First-principles data

formula  space group  system  method  remark  result
Ba2ZrTiO6  Fm-3m  +0.5% uniaxial strain along [110]  PBE  -  volume 14.0 Å³/atom
IrCo3  Cmc21  +0.8% biaxial strain in the (001) plane  PET-OMat-S (machine-learned potential)  -  volume 12.0 Å³/atom
AlBP2  #164  -  rVV10  -  density of states within about 0.2 eV of the Fermi level 0.303 states/eV per atom
Nb2CAs MAX phase  P63/mmc  -  SCAN  -  density of states within about 0.2 eV of the Fermi level 0.329 states/eV per atom
Pb2SnS2Se  #44  under biaxial strain of +3% in the (001) plane  PBEsol  -  volume 26.8 Å³/atom
MnCoS  P-43m  -  revPBE  doubtful: it includes the strain energy of another functional's geometry  energy of formation 0.18 eV/atom
tantalum diarsenide (TaAs2)  #139  -  SCAN  doubtful: it includes the strain energy of another functional's geometry  energy of formation -0.25 eV/atom
rock-salt vanadium(III) nitride  -  -  LAK  -  density of states within about 0.2 eV of the Fermi level 0.850 states/eV per atom; mean Fermi velocity 4.283 10⁵ m/s
NbSSe  #187  -1.5% [0001] uniaxial strain  PBE+D3(BJ)  -  volume 19.1 Å³/atom
NaCuH2S2  #49  -  PBE+D3(BJ)  doubtful: it relaxed to a cell whose proportions differ from the given one's by over 8%  volume 15.4 Å³/atom
Ca4CI4  #139  -  SevenNet-0 (machine-learned potential)  -  volume 29.5 Å³/atom
thortveitite-type cadmium diarsenate  -  -  PBEsol  -  calculated smallest direct gap 2.008 eV
SrLa2P2Cl2  #9  under biaxial strain of +1% in the (001) plane  PBEsol  -  lattice constant a 9.198 Å; lattice constant b 12.75 Å; lattice constant c 7.405 Å; density 4.565 g/cm³; mean distance to the nearest neighbour 2.872 Å; shortest distance from Cl to its first shell of neighbours 2.889 Å
Mo4SSe7  #156  under biaxial strain of +1% in the (0001) plane  rev-vdW-DF2  -  mean electron mass 0.70 m_e
SnSi3  #160  under uniaxial strain of +1.5% in the [11-20] direction, other dimensions fixed  PBEsol  -  energy relative to the unstrained cell 2.230 meV/atom; uniaxial stress, positive in tension 2.006 GPa
W2Sn2S3Se5  Pm  -  PBE+D3(BJ)  -  volume 21.7 Å³/atom